With r2SCAN+D4, we obtain for AuGeTe (space group Pbcn, orthorhombic) a volume per atom of 26.2 Å³ per atom.

Calculations on CuBC4N4 (copper(I) tetracyanoborate) (space group P-43m, cubic) with DFT-HSE06 yield a calculated E_gap of 4.84 eV.

Calculations on RhAsTe (space group P213) with DD-RSH-CAM with spin-orbit coupling yield a calculated minimum direct energy gap less the fundamental gap with the dielectric-dependent range-separated hybrid DD-RSH-CAM of 0.39 eV.

With the study of a defect (r2SCAN, against HSE06's band edges, with one trapped carrier's self-interaction removed), we obtain for Ca_La in La2MgO2Se2 (space group P-4m2, tetragonal) a dopant defect formation energy with E_F at the centre of the gap of 0.73 eV.

Calculations on Ta3V7Si6 (space group Cm, monoclinic) with DFT-r2SCAN yield a mean specific surface energy of the Wulff polyhedron of 2.568 J/m^2, a Wulff shape flatness of 1.13, an elongation of the Wulff polyhedron of 1.01, a sphericity Ψ of the equilibrium particle shape of 0.97 and an E_f of a 5 nm nanoparticle of -0.340 eV per atom.

With DFT-HSE06, we obtain for ordered Mg0.4Cd0.6Te0.2S0.8 (space group I-4m2, tetragonal) a calculated direct band gap of 1.91 eV and a calculated fundamental gap including spin–orbit effects of 1.68 eV.

Calculations on the (211) La3BiO surface (space group Pm-3m, cubic) with r2SCAN+rVV10 yield an E_vac − E_F of 3.02 eV.

Calculations on AgZnGaTe3 (space group Cm, monoclinic) with G0W0 with spin-orbit coupling yield a calculated E_gap of 1.00 eV.

With r2SCAN+rVV10, we obtain for the (10-110) Ba4SnS5 surface (space group R-3m, rhombohedral) (remark: the crystal distorts in a learned potential) a VBM depth below vacuum (semi-local functional) of 3.93 eV and an electron affinity (semilocal DFT) of 2.32 eV.

Calculations on neutral V_O in Li5Cu2Ni3O10 (space group P-1, triclinic) with DFT-r2SCAN yield a change in net magnetic moment per vacancy of 4 μ_B.

With r2SCAN+rVV10, we obtain for RbSb2Se4 (space group P-1, triclinic) a crystal density of 5.12 g/cm^3, a decomposition energy (negative if stable) of -15 meV atom⁻¹ and an atomisation energy per atom of 3.05 eV per atom.

Calculations on Bi2In2Se5 (space group P3m1, trigonal) with r2SCAN+rVV10 yield a crystal density of 6.55 g/cm^3, a decomposition energy (negative if stable) of 13 meV atom⁻¹ and an atomisation energy per atom of 3.19 eV per atom.